First-principles data

With GGA-PBE, we obtain for rhombohedral SnZn2GeO6 in R3, No. 146 (remark: doubtful) a harmonic mean of the directional hole effective masses of 2.747 m₀. With r²SCAN, we obtain for tetragonal In3Ru in P4_2/mnm, No. 136 a harmonic mean of the directional hole effective masses of 0.345 m₀. With GGA-PBE, we obtain for orthorhombic Ti2N2O in Cmc2_1, No. 36 (uniaxially strained by +1.5% along [100]) (remark: doubtful) a harmonic mean of the directional hole effective masses of 2.044 m₀. With PBE+D4, we obtain for tetragonal Zn3MgO4 in I-42m, No. 121 a harmonic mean of the directional hole effective masses of 0.613 m₀. Calculations on monoclinic ScGa2BN4 in Pm, No. 6 (lattice parameters set to Ga2AlBN4 values) with GGA-PBEsol (remark: doubtful) yield a harmonic mean of the directional hole effective masses of 2.506 m₀. With r²SCAN, we obtain for trigonal Zn2Mg2S3Se in P3m1, No. 156 a harmonic mean of the directional hole effective masses of 0.466 m₀. Calculations on rhombohedral ZnPbS2 in R3m, No. 160 with GGA-PBEsol yield a harmonic mean of the directional hole effective masses of 0.586 m₀. With AM05, we obtain for trigonal W4S5Se3 in P3m1, No. 156 ((0001) biaxial strain, ε = -1%) a harmonic mean of the directional hole effective masses of 0.927 m₀. Calculations on tetragonal AlGa4As5 in I-4, No. 82 with r2SCAN+D3(BJ) yield a harmonic mean of the directional hole effective masses of 0.152 m₀. Calculations on Cs2AgSbCl6 double perovskite in Fm-3m with GGA-PBEsol yield a harmonic mean of the directional hole effective masses of 0.365 m₀. Calculations on tetragonal Nb2ScLaO8 in I-4, No. 82 (uniaxially strained by +1.5% along [001]) with GGA-PBEsol yield a harmonic mean of the directional hole effective masses of 1.690 m₀, an E(ε) − E(0) of 1.081 meV per atom and an applied uniaxial stress (σ > 0 for tension) of 2.152 GPa. With r²SCAN, we obtain for rhombohedral AlGa3InP5 in R3m, No. 160 ((0001) biaxial strain, ε = +0.75%) a harmonic mean of the directional hole effective masses of 0.298 m₀, an E(ε) − E(0) of 1.376 meV per atom and an average in-plane normal stress (+ tensile, − compressive) of 1.361 GPa. With GGA-PBE, we obtain for monoclinic GaAl4P4Sb in Cm, No. 8 ((001) biaxial strain, ε = -1.5%) a harmonic mean of the directional hole effective masses of 0.330 m₀, an E(ε) − E(0) of 4.058 meV per atom and an average in-plane normal stress (+ tensile, − compressive) of -1.933 GPa. Calculations on cubic lithium tetrathioantimonate in I-43m, No. 217 with AM05 yield a harmonic mean of the directional hole effective masses of 0.693 m₀. With r²SCAN, we obtain for cubic In3SrNaP4 in P-43m, No. 215 a harmonic mean of the directional hole effective masses of 0.278 m₀. Calculations on rhombohedral Sn3ZrS8 in R-3m, No. 166 (uniaxially strained by -3% along [0001]) with GLLB-SC yield a harmonic mean of the directional hole effective masses of 0.606 m₀. With GGA-PBEsol, we obtain for Ba2ZrTiO6 in Fm-3m (remark: doubtful) a harmonic mean of the directional hole effective masses of 1.194 m₀. Calculations on tetragonal titanium orthosilicate in I4_1md, No. 109 ((100) biaxial strain, ε = +1.5%) with GGA-PBEsol yield a harmonic mean of the directional hole effective masses of 1.601 m₀. With GGA-PBE, we obtain for cubic strontium tin oxide in Pm-3m, No. 221 (uniaxially strained by -1% along [111]) a harmonic mean of the directional hole effective masses of 1.025 m₀, an E(ε) − E(0) of 0.966 meV per atom and an applied uniaxial stress (σ > 0 for tension) of -2.063 GPa. Calculations on tetragonal Zr3HfS8 in I-42m, No. 121 with GGA-PBEsol yield a harmonic mean of the directional hole effective masses of 0.401 m₀. Calculations on tetragonal Mg5SeTe4 in I-4, No. 82 with GGA-PBEsol yield a harmonic mean of the directional hole effective masses of 0.439 m₀. With WC, we obtain for MgZnO2 in P-4m2 (-2.4% biaxial strain in the (110) plane) a harmonic mean of the directional hole effective masses of 0.755 m₀. Calculations on MgAl2SiO6 in P-3m1 (+3% biaxial strain in the (0001) plane, other dimensions held) with LDA (VWN) yield a harmonic mean of the directional hole effective masses of 1.333 m₀. With GGA-PBE, we obtain for monoclinic ZnMg4O5 in C2/m, No. 12 a harmonic mean of the directional hole effective masses of 1.249 m₀, a G_H of 104.2 GPa, an E_Hill of 255.3 GPa, a VRH Poisson's ratio of 0.224 and an isotropic aggregate V_P of 8.406 km/s. Calculations on monoclinic AlGa4PAs4 in Cm, No. 8 ((001) biaxial strain, ε = +2.25%) with GGA-PBE yield a harmonic mean of the directional hole effective masses of 0.128 m₀. With GGA-PBEsol, we obtain for tetragonal SnLiCsN2 in P-4m2, No. 115 ((001) biaxial strain, ε = +1%) a harmonic mean of the directional hole effective masses of 1.525 m₀, an E(ε) − E(0) of 1.366 meV per atom and an average in-plane normal stress (+ tensile, − compressive) of 1.256 GPa. Calculations on Na2CoSnO4 in C2/m (-2% biaxial strain in the (001) plane) with GGA-PBE (remark: doubtful) yield a harmonic mean of the directional hole effective masses of 5.234 m₀. With r²SCAN, we obtain for zinc orthosilicate phase II ((001) biaxial strain, ε = +0.75%) (remark: doubtful) a harmonic mean of the directional hole effective masses of 2.740 m₀. Calculations on cubic rubidium cadmium trifluoride with GGA-PBE (remark: doubtful) yield a harmonic mean of the directional hole effective masses of 1.071 m₀. Calculations on monoclinic ZnCdMg2O4 in Pm, No. 6 (shear strain of +3.38% between the [001] and [010] directions) with mBJ (remark: doubtful) yield a harmonic mean of the directional hole effective masses of 1.433 m₀. With GGA-PBEsol, we obtain for defect chalcopyrite CdGa2Se4 in I-4 (-1% biaxial strain in the (110) plane) a harmonic mean of the directional hole effective masses of 0.270 m₀, an E(ε) − E(0) of 1.373 meV per atom and an average in-plane normal stress (+ tensile, − compressive) of -0.761 GPa. Calculations on vacancy-ordered double perovskite Rb2PtBr6 in Fm-3m with GGA-PBEsol (remark: doubtful) yield a harmonic mean of the directional hole effective masses of 1.018 m₀.